Computed values

| formula | system | method | remark | lattice thermal conductivity at 200 K [W/(m K)] | lattice thermal conductivity at 400 K [W/(m K)] | lattice thermal conductivity at 600 K [W/(m K)] |
|---|---|---|---|---|---|---|
| GaAs | Cl substitutional on As, q = +2, defect density 1×10²⁰ cm⁻³, without phonon-carrier scattering | HSE06 (partly with r²SCAN force constants) + T-matrix and Boltzmann transport | the same calculation in r2SCAN missed its lab check on dopants that give free carriers; the defect's scattering is probably a little low; rough, as a distortion around the defect is nearly unstable | 25.4 | 15.9 | 11.7 |
| 4H-SiC | W substitutional on C, 4H, C h-site, q = 0, off-site relaxed W, akin to an interstitial plus adjacent vacancy, n_def = 1 × 10^20 cm^-3, directional average | PBEsol (partly with r²SCAN force constants) + T-matrix and Boltzmann transport | the same calculation in r2SCAN missed its lab check; from a small supercell, whose images affect the defect strongly | 132 | 77.1 | 58.7 |